Simulation summary

Formula & Space group & Case & Method & Remark & Result \\
\hline
wurtzite GaN with Y on 4.17% of the cation sites & - & stress-free, one quasi-random Ga46Y2N48 cell, uniform polarization reversal through the layered hexagonal structure & LDA & the same calculation in r2SCAN+rVV10 missed its lab check; real films switch at far lower fields & intrinsic coercive field from the maximum slope of the switching path, forward 39.0 MV/cm; intrinsic E_c from the steepest slope of the path (backward) 39.0 MV/cm \\
Ca-Ta co-doped wurtzite AlN with 16.7% Ca and 8.33% Ta on the cation sites & - & stress-free, one quasi-random Al36Ca8Ta4N48 cell & r2SCAN+rVV10 & - & ECN(N) 3.5; mean N bond length 1.923 Å \\
Cl⁻ production by DEA to gas-phase AgCl(PH3) with Ag(PH3) as the neutral fragment & - & - & r2SCAN-D4//ωB97X-D3(BJ) & not checked against measurements & thermodynamic threshold energy at 0 K 0.79 eV \\
a Si vacancy near the interface of SiO2 on Si0.75Ge0.25(001) strained to Si & - & 3.3 Å into the Si0.75Ge0.25 from interface 2, at a site bonded to 1 Ge + 3 Si & HSE06 & one site in one model & total spin magnetisation in charge state +1 1 Bohr magnetons; shortest Si-Si distance across the vacancy in charge state +1 2.63 Å; largest atomic Hirshfeld spin population, on Si, charge state +1 0.47 Bohr magnetons \\
clean W(110) surface & - & Cl atom (bonded to 3 W of the surface; one of 2 alike) of reacted TiCl4 (split into Cl2Ti (on W) and 2 × Cl (on W)), coverage 0.88 per nm² & PBEsol ΔSCF on r2SCAN+rVV10 geometries & its lab check passed, but had no case like this; other products may be lower & chlorine 2p3/2 electron binding energy below the Fermi level after calibration against a single experimental peak 199.67 eV \\
aqueous cleavage of the Si-Si bond of SiH3-SiH3 (a cluster model of silicon) by water (helped by H3PO4) & - & 3 further explicit waters, etchant at 1 mol/L, direct path with no adduct & PBE0-D3(BJ)/SMD//B3LYP-D4 & this method missed its lab check & reactant-complex free energy at 25 °C, referenced to the free reactants 25.8 kJ mol⁻¹; Gibbs energy change ΔG at 25 °C on going from the separate reactants to the first transition state (in which Si–O forms, Si–Si breaks and H is transferred) 138.1 kJ mol⁻¹; Gibbs free energy of the intermediate (bond cleaved, new group on the central atom) relative to the separated reactants at 25 °C 121.8 kJ mol⁻¹; Gibbs free energy of TS2 (3 H transfers) relative to the separated reactants at 25 °C 133.5 kJ mol⁻¹; relative Gibbs energy of the post-reaction complex (25 °C, separated reactants as zero) -32.0 kJ mol⁻¹ \\
P42/mnm phase of SnO2 containing 1.7×10²¹ tungsten atoms per cm³ in place of 6.25% of its tin atoms & - & periodic array of neutral dopants, at the undoped r2SCAN lattice, no spin-orbit coupling & r²SCAN & the same calculation in HSE06 missed its lab check; dopant states pin the Fermi level, so the carrier count is an estimate & optical effective mass for E ∥ c (pure host, rigid bands, equal electron count) 0.337 m₀; m_opt,⊥c (undoped host, RBA, matched electron concentration) 0.410 m₀ \\
N2 adspecies on the Si-terminated (011) surface of IrSi (cell axes b < a < c) & - & - & detailed balance with unit sticking on optB88-vdW//rev-vdW-DF2 & the same calculation in rev-vdW-DF2 missed its lab check on binding energies & desorption rate constant at 200 °C, log10(k/s⁻¹) 11.9; desorption rate constant at 300 °C, log10(k/s⁻¹) 12.0; desorption rate constant at 400 °C, log10(k/s⁻¹) 12.0 \\
CCH2CH2C* on Ir(111) & - & - & rev-vdW-DF2 & - & total net Bader charge summed over the adsorbate atoms -0.47 e; work function shift on adsorption at 1 adsorbate per 1.03 nm² -0.77 eV; harmonic ν_max of the adsorbate 2982 cm^-1 \\
a free-standing (110) film of 6 cation layers cut from rutile (P42/mnm) TiO2 & - & bare & r2SCAN+rVV10 & this method missed its lab check & deviation of the cation interplanar spacing d_1,2 from its bulk value (planes indexed from the surface, averaged over the two film surfaces) 0.3 %; deviation of the cation interplanar spacing d_2,3 from its bulk value (planes indexed from the surface, averaged over the two film surfaces) 2.5 %; deviation of the cation interplanar spacing d_3,4 from its bulk value (planes indexed from the surface, averaged over the two film surfaces) -0.3 % \\
amorphous SiO2 with an OH coverage of 4.1 nm⁻² & - & etch step (*O)3Si(OH) + HF(g) → (*O)2SiF(OH) + *OH (HF breaking the Si-O back bond, with a neighbouring group of the surface as the proton's relay), at a site where one Si atom starts bonded to O at 1.59, O at 1.61, O at 1.64, O at 1.65 Å, 1.45 nm² cell & transition-state theory on ωB97M-V//r2SCAN+rVV10 with a CCSD(T) cluster correction & r2SCAN+rVV10 missed its lab check on barriers; one patch of a glass that a learned potential made; one site of one small amorphous model; the surface is metastable, as it has a lower form & base-10 logarithm of the forward rate per unoccupied site in s⁻¹, from the gas at 1 Torr, 250 °C -2.5; base-10 logarithm of the forward rate per unoccupied site in s⁻¹, from the gas at 1 Torr, 600 °C -0.7; log10(k/s⁻¹) from the adsorbed state at 25 °C -7.0; log10(k/s⁻¹) from the adsorbed state at 250 °C 1.0; log10(k/s⁻¹) from the adsorbed state at 600 °C 5.2 \\
conversion of the ring species cyclo[CH2CH2CH2CH2CH]* to cyclo[CH2CH2CH2CHCH]* with release of H* onto Mo(110) & - & - & harmonic transition-state theory on rev-vdW-DF2 & this method missed its lab check on barriers & log10 of the forward rate constant in s⁻¹ at 200 °C 11.9; log10 of the forward rate constant in s⁻¹ at 300 °C 12.1; log10 of the forward rate constant in s⁻¹ at 400 °C 12.3; 300 °C reverse rate constant per site at unit coverages, log10(k/s⁻¹) 5.7 \\
Si(100)-(2×1):H (one H on each dimer atom) with 6.8 H per nm² replaced by Br & - & 1.18 nm² cell & HSE06//r2SCAN+rVV10 & r2SCAN+rVV10 missed its lab check on level shifts & shift of the vacuum level from the unmodified surface, relative to the potential deep in the slab 0.91 eV \\
monoclinic HfO2 & P21/c & Te on O's site, on the O site with 4 Hf neighbours at a mean 2.20 Å, net spin 0 μB at charge +4 and 1 μB at charge +3 & r²SCAN & it has rearranged away from the named sites; one charge is never the lowest (negative U); an unsure charge correction; the host also self-traps holes; such barriers missed their lab check, and real ones can be far lower & classical hole capture barrier at charge +3 from the configuration coordinate diagram 0.08 eV; Marcus barrier for hole capture in charge state +3 0.08 eV \\
aqueous half-reaction [MoOF3(OH)(H2O)] + e⁻ ⇌ [MoOF3(OH)(H2O)]⁻ & - & - & PBE0-D3(BJ)/SMD//B3LYP-D4 with no outer waters and a literature proton hydration energy & the same calculation in ωB97M-V/SMD missed its lab check; the method's mean absolute error on like measurements is 0.38 V & standard reduction potential vs. SHE 0.58 V \\
reaction LaCl3(C2H4)(g) → LaCl3(g) + C2H4(g) & - & - & CCSD(T)//ωB97X-D3(BJ) & not checked against measurements & D_0 0.67 eV \\
Al2O3/In0.5Ga0.5As(001) stack (As-terminated substrate) & - & In atom (bonded to 1 O at 2.25 Å and 3 As at 2.59 to 2.65 Å; bonded to the added O; 5.5 Å into the In0.5Ga0.5As from the interface) at O on As's site with added H (charge 0; 4.4 Å into the In0.5Ga0.5As from the interface) in a stack & HSE06 & one small model of the interface; the alloy is an ordered stand-in & q_IAO(In) in the ground state 0.47 e \\
3L WS2 (AbA/BcB/AbA) & - & sites lettered from the bottom, anions in capitals & rev-vdW-DF2 with spin-orbit coupling & not checked against measurements & layer-resolved CBM weight (layer 2, numbered bottom to top) 38 %; layer-resolved CBM weight (layer 3, numbered bottom to top) 31 % \\
H-terminated Si(001)-(2×1) except at the reaction site & - & reaction SiH2Cl2(g) → SiH2Cl* + Cl* (dissociative adsorption; SiH2Cl goes to the Si atom and Cl to the Ga atom) at the two atoms of one dimer (bare Si and bare Ga), 2.36 nm² cell & transition-state theory on rev-vdW-DF2//r2SCAN+rVV10 & r2SCAN+rVV10 missed its lab check on barriers & log10(k/s⁻¹) from the adsorbed state at 800 °C 10.5; log10(k/s⁻¹) from the adsorbed state at 1000 °C 10.8 \\
aqueous [Si(C6H5O2)2(OH)2] & - & tetrahedral, singlet, ligand bound by 2 phenolic O, protonated at phenolic O ×2; ligand, in any protonation state: catecholate & ωB97M-V/SMD//B3LYP-D4 with no outer waters & - & IAO charge on Si 1.95 e; mean intrinsic atomic orbital charge per catecholate ligand -0.50 e; mean q_IAO per OH ligand -0.48 e; charge of the most positive hydrogen atom in the intrinsic atomic orbital basis 0.432 e \\
amorphous InGaZnO4 (cooled at 270 K/ps) & - & O atom (bonded to 2 In and 2 Zn; 2.77 Å from the defect) at an O vacancy holding one H (charge -1; as H on metal; the missing O was bonded to 2 In, 1 Ga and 1 Zn; nearest metals Zn at 1.8 Å, In at 1.8 Å, Ga at 1.9 Å, In at 2.7 Å and Ga at 3.3 Å) & r²SCAN & not checked against measurements; a learned potential made the glass; it may ionize in a larger cell; metals trap two of the electrons, and in HSE06 such forms are almost never as stable as charge +1; includes a lasting rearrangement of the glass; without the cell's charged background, about 0.2 eV higher per unit of positive charge; with the core hole its sign may differ & O 1s BE shift (initial state only) vs. mean O BE of the defect-free film 0.17 eV; initial-state O 1s core-level binding energy shift relative to the same atom in the defect-free structure 0.03 eV \\
metathesis reaction MoO2F2 + Si2H6 → MoH(O)2F + SiH3SiH2F in the gas phase & - & - & ωB97X-D3(BJ) & - & S(TS) − S(separated reactants) at 298 K and 1 bar on the singlet spin surface -152.7 J/(mol K); ZPE correction to the singlet barrier height measured from the isolated reactants 4.7 kJ mol⁻¹ \\
loss of one F atom from adsorbed SiF3 to the Rh(111) surface, leaving SiF2* and F* & - & - & RPBE//rev-vdW-DF2 & - & intrinsic activation energy of the surface step, from the adsorbed reactant 1.49 eV \\
reaction in which peroxyacetic acid oxidizes the Si–Ge bond of Si(OSiH3)2(GeH3)-GeH3, a molecular model of SiGe underneath its native oxide, in water & - & 3 further explicit waters, etchant at 1 mol/L, multistep oxidation & r2SCAN-D4/SMD//B3LYP-D4 & this method missed its lab check; in ωB97M-V/SMD it lies below a neighboring minimum, so is no barrier from that side & ΔG_TS1 referenced to the separate reactants (Si–O bond making and H transfer, T = 25 °C) 55.8 kJ mol⁻¹ \\
non-crystalline In–Ga–Zn oxide with [In]:[Ga]:[Zn] = 1:1:4 & - & Zn atom (bonded to 5 O at 2.00 to 2.12 Å), defect-free, quenched sample 1 & r2SCAN with semicore states & such values missed their lab check; a learned potential made the glass & ⁶⁷Zn quadrupolar coupling constant C_Q 15.3 MHz \\
the reaction CH3CCH* → CH3CC* + H* on Si-terminated CoSi2(111) & - & - & RPBE//rev-vdW-DF2 & a much lower path may exist & intrinsic activation energy of the surface step, from the adsorbed reactant 1.65 eV; energy of the activated complex relative to the reactant in the gas phase 0.14 eV \\
gaseous Cu(hfac)2(NHMe2) & - & hfac: hexafluoroacetylacetonato & PBE0-D3(BJ) & - & μ 5.48 D; energy of the highest occupied molecular orbital -7.48 eV; calculated energy difference between the LUMO and the HOMO 4.55 eV; zero-point correction 606.9 kJ mol⁻¹; S° at T = 298 K 828 J/(mol K); strongest IR band position (harmonic) 1240 cm^-1 \\
HBr* on γ-TiAl(110) with Al termination & - & - & RPBE//rev-vdW-DF2 & the same calculation in rev-vdW-DF2 missed its lab check & adsorption energy, with more negative values meaning stronger binding -0.01 eV \\
non-crystalline In–Ga–Zn oxide with [In]:[Ga]:[Zn] = 1:2:1 & - & O atom (neighbours Zn at 1.93 Å (which has 4 O), In at 2.04 Å (5 O), In at 2.20 Å (6 O)), defect-free, quenched sample 1, 1 eV broadening, energy scale calibrated to ZnO's measured peak & LAK with a full core hole on r2SCAN geometries & such values missed their lab check; a learned potential made the glass & oxygen K-edge photoabsorption onset (defined by σ reaching 0.25 Mb) 531.00 eV; normalized first moment of the O K-edge XAS spectrum over 528–548 eV 538.11 eV; location of the 1st of 2 maxima in the O K-edge absorption cross-section 533.6 eV; O K-edge absorption peak energy (2nd of 2 peaks) 538.8 eV \\
amorphous carbon-doped silicon oxide (SiCOH) with a methyl/Si molar ratio of one third (represented by Si30C10O55H30) & - & one H2O molecule & r2SCAN+rVV10 & not checked against measurements; the glass is a bond-switching model; in some cells one of the path's saddles is unconfirmed, so the barrier may be too low, or a lower path may be missing & 5-cell median of the bottleneck energy on the easiest permeation path through the glass, relative to the permeant in vacuum -0.03 eV; ZPE-corrected E_a for permeation (energy maximum on the lowest-barrier route through the amorphous solid, relative to the free gaseous permeant, median of 5 cells) 0.06 eV; 5-cell median of the bottleneck energy on the easiest diffusion path through the glass, relative to the most stable site 0.48 eV; diffusion barrier including zero-point energy, from the lowest-energy site to the top of the easiest path through the glass (median over 5 cells) 0.49 eV \\
MoTe2 (2H polytype, P63/mmc) containing 4.1×10²⁰ Ta atoms per cm³ on 3.12% of its Mo lattice sites & - & bulk layered crystal, periodic array of neutral dopants, at the undoped r2SCAN+rVV10 lattice, no spin-orbit coupling & r2SCAN on r2SCAN+rVV10 geometries & the same calculation in HSE06 missed its lab check & m*_opt along c (rigid-band model of the undoped host at the same hole density) 2.65 m₀; optical mass for E ⊥ c in the rigid-band model of the undoped crystal at matched hole density 1.06 m₀ \\
the gas-phase dissociation RhCp(C2H4) → Rh(C2H4) + Cp & - & - & B2GP-PLYP-D3(BJ)//ωB97X-D3(BJ) & not checked against measurements & D_0 3.49 eV \\